formula  space group  case  method  adsorption energy of whole H2O by a learned potential, which relaxed the structures [eV]
tantalum zinc carbide Ta3Zn3C  Fd-3m, no. 227  (111) face  PET-MAD  -1.11